{"formula": "(10-10)-oriented Cs2CaCdI6 surface", "sg": "#164", "case": "7.1-Å-thick slab", "xc": "r2SCAN+D4", "valence band maximum below the vacuum level [eV]": 5.71}
{"formula": "(110)-oriented polar orthorhombic zirconium dioxide surface", "case": "10.9-Å-thick slab", "xc": "r2SCAN+D3(BJ)-ATM", "valence band maximum below the vacuum level [eV]": 5.86}
{"formula": "ScSb3Se4Te2", "sg": "Cm", "case": "sheet, 1 layer", "xc": "r²SCAN", "remark": "doubtful", "valence band maximum below the vacuum level [eV]": 5.81}
{"formula": "(100)-oriented ordered In0.4Ga0.6P surface", "sg": "#119", "case": "5.9-Å-thick slab", "xc": "vdW-DF3-opt2", "valence band maximum below the vacuum level [eV]": 5.34}
{"formula": "(010)-oriented ordered Cd0.75Zn0.25Te surface", "sg": "#26", "case": "15.6-Å-thick slab", "xc": "GGA-PBEsol", "valence band maximum below the vacuum level [eV]": 5.19}
{"formula": "Bi2Sb2SeSTe4", "case": "sheet", "xc": "LDA", "valence band maximum below the vacuum level [eV]": 5.42}
{"formula": "(11-20)-oriented RbCdInCl6 surface", "sg": "#149", "case": "10.0-Å-thick slab", "xc": "r²SCAN", "valence band maximum below the vacuum level [eV]": 7.67}
{"formula": "CaLaCuTe3", "sg": "P21/m", "case": "(010) surface, 8.6 Å film", "xc": "r²SCAN", "valence band maximum below the vacuum level [eV]": 4.73}